Calculations on bis(ethylcyclopentadienyl)ruthenium adsorbed on a full inhibitor layer of (dimethylamino)trimethylsilane (bound by SiMe3(NMe2) + H* → SiC3H9* + C2H7N; 2.8 per nm²), less one molecule per cell, on amorphous SiO2 with 4.1×10¹⁴ OH/cm² (supercell area of 1.45 nm²) with HSE06-D3(BJ)//r2SCAN+rVV10 (remark: not checked against measurements; one patch of a glass that a learned potential made; the slab has a lower form) yield an energy change on adsorption of the intact molecule (negative if bound) of -0.84 eV.